orthorhombic BiGaO3 in Pnma by DFT (r2SCAN) => crystallographic density D_x 9.30 g/cc, decomposition energy (negative if stable) 74 meV atom⁻¹, E_coh 4.36 eV/atom
orthorhombic InAl2TiO6 in Pna21 by r2SCAN+U => crystallographic density D_x 4.83 g/cc, decomposition energy (negative if stable) 87 meV atom⁻¹
monoclinic Ga2TiS5 in C2/m by r2SCAN+rVV10 => crystallographic density D_x 3.30 g/cc, decomposition energy (negative if stable) 34 meV atom⁻¹, E_coh 4.34 eV/atom, electronic DOS g(E_F) 0.10 per eV per atom
ZnP2S6 in I-42d by DFT (r2SCAN) => crystallographic density D_x 2.60 g/cc, decomposition energy (negative if stable) 15 meV atom⁻¹, E_coh 3.27 eV/atom
rhombohedral ZnAlAsTe in R3m by DFT (r2SCAN) => crystallographic density D_x 4.80 g/cc, decomposition energy (negative if stable) 51 meV atom⁻¹, E_coh 3.10 eV/atom
orthorhombic Pd2InSb3 in C2221, NM calculation by r2SCAN+rVV10 => crystallographic density D_x 8.64 g/cc, E_coh 3.58 eV/atom, electronic DOS g(E_F) 0.388 per eV per atom
triclinic Al7C in P-1 by DFT (r2SCAN) => crystallographic density D_x 2.76 g/cc, decomposition energy (negative if stable) 78 meV atom⁻¹, E_coh 4.08 eV/atom, electronic DOS g(E_F) 0.28 per eV per atom
tetragonal KLiTiF5 in P4/nmm by r2SCAN+U => crystallographic density D_x 3.17 g/cc, decomposition energy (negative if stable) 89 meV atom⁻¹
trigonal In7Ge3 in P-3m1 by DFT (r2SCAN) => crystallographic density D_x 6.44 g/cc, E_coh 2.83 eV/atom, electronic DOS g(E_F) 0.30 per eV per atom
triclinic Eu3Cu2Se4 in P-1 by hybrid DFT (HSE06) => crystallographic density D_x 6.39 g/cc
trigonal ZrTi3Cr2Mn3Fe3 in P3m1 by DFT (r2SCAN) => crystallographic density D_x 6.68 g/cc, decomposition energy (negative if stable) 95 meV atom⁻¹, E_coh 4.27 eV/atom, electronic DOS g(E_F) 0.65 per eV per atom
monoclinic Y2CoTi2N5 in C2/m by DFT (r2SCAN) => crystallographic density D_x 4.91 g/cc, decomposition energy (negative if stable) 164 meV atom⁻¹, E_coh 6.06 eV/atom
AlNbMoO7 in P2/c by r2SCAN+rVV10 => crystallographic density D_x 5.05 g/cc, decomposition energy (negative if stable) 44 meV atom⁻¹, E_coh 6.32 eV/atom
monoclinic Cs9(CN)2I7 in P2/m by DFT (r2SCAN) => crystallographic density D_x 4.20 g/cc, decomposition energy (negative if stable) 36 meV atom⁻¹, E_coh 3.34 eV/atom
LaCoNi4 in P6/mmm by DFT (r2SCAN) => crystallographic density D_x 8.53 g/cc, decomposition energy (negative if stable) 63 meV atom⁻¹, E_coh 4.69 eV/atom, electronic DOS g(E_F) 0.95 per eV per atom
orthorhombic Ti3PtP2 in Pmma by r2SCAN+rVV10 => crystallographic density D_x 7.07 g/cc, decomposition energy (negative if stable) 81 meV atom⁻¹, E_coh 5.82 eV/atom, electronic DOS g(E_F) 0.75 per eV per atom
monoclinic Hf2TiN2 in C2/m by DFT (r2SCAN) => crystallographic density D_x 11.04 g/cc, decomposition energy (negative if stable) 28 meV atom⁻¹, E_coh 7.01 eV/atom, electronic DOS g(E_F) 0.37 per eV per atom
orthorhombic Cr3Ni3Pd in Imm2, NM calculation by DFT (r2SCAN) => crystallographic density D_x 9.10 g/cc, E_coh 3.82 eV/atom, electronic DOS g(E_F) 1.196 per eV per atom
hexagonal ScGaSb2 in P-6m2 by r2SCAN+rVV10 => crystallographic density D_x 5.69 g/cc, decomposition energy (negative if stable) 299 meV atom⁻¹, E_coh 3.58 eV/atom, electronic DOS g(E_F) 0.28 per eV per atom
trigonal TlPd2TiO5 in P-3m1 by DFT (r2SCAN) => crystallographic density D_x 6.15 g/cc, decomposition energy (negative if stable) 175 meV atom⁻¹, E_coh 4.67 eV/atom, electronic DOS g(E_F) 0.25 per eV per atom
orthorhombic TaNbSi2N6 in Pmc21 by DFT (r2SCAN) => crystallographic density D_x 5.89 g/cc, decomposition energy (negative if stable) 84 meV atom⁻¹, E_coh 6.39 eV/atom
rhombohedral MgBeTe2 in R3m by r2SCAN+rVV10 => crystallographic density D_x 4.33 g/cc, E_coh 3.33 eV/atom
orthorhombic CoPb in Immm by DFT (r2SCAN) => crystallographic density D_x 10.55 g/cc, decomposition energy (negative if stable) 145 meV atom⁻¹, E_coh 3.63 eV/atom, electronic DOS g(E_F) 0.63 per eV per atom
monoclinic KAl2SbO6 in C2/m, NM calculation by DFT (r2SCAN) => crystallographic density D_x 3.56 g/cc, E_coh 5.24 eV/atom